nitrogen on the oxygen site near the Al2O3/GaN(0001) interface, N-face (000-1) GaN/a-Al2O3 interface 2, site 4.6 Å into the Al2O3, bonded to 3 Al by r2SCAN (remark: one site in one model; shallow levels aren't counted) -> stable charge with the Fermi level at the VBM of GaN 1 e, stable charge with the Fermi level at the CBM of GaN -1 e
fluorine on the nitrogen site near the interface of Si3N4 on polar-face GaN, Ga-face GaN(0001)/Si3N4, interface no. 1, 1.2 Å on the GaN side by HISS (remark: one site in one model; shallow levels aren't counted) -> stable charge with the Fermi level at the VBM of GaN 2 e, stable charge with the Fermi level at the CBM of GaN 0.00 e
interstitial O near the interface of HfO2 on GaN(0001), 1.0 Å into the amorphous HfO2 from interface 1, the Ga face, (0001), of GaN against HfO2, bonded to 2 Ga + 1 N at charge +2, bonded to 1 Ga + 2 Hf at charge -2 by TASK (remark: one site in one model; shallow levels aren't counted; includes a wider rearrangement of the stack; the defect moves or rebonds away from this site; its depth differs with its charge) -> stable charge with the Fermi level at the VBM of GaN 2 e, stable charge with the Fermi level at the CBM of GaN -2 e
(V_N + H) near the interface of polar-oriented GaN with overlying SiO2, Ga-face GaN(0001)/SiO2, interface no. 1, 3.9 Å on the GaN side by HISS (remark: one site in one model; shallow levels aren't counted; the passivant doesn't stay bonded at the defect) -> stable charge with the Fermi level at the VBM of GaN 2 e, stable charge with the Fermi level at the CBM of GaN 0.00 e
near-interface H interstitial at Al2SiO5 on GaN(0001), depth 2.3 Å in amorphous Al2SiO5 from interface 2 (N-polar (000-1) GaN/a-Al2SiO5), q = +1: bonded to 2 O, q = -1: bonded to 1 Al by r2SCAN (remark: one site in one model; shallow levels aren't counted) -> stable charge with the Fermi level at the VBM of GaN 1 e, stable charge with the Fermi level at the CBM of GaN -1 e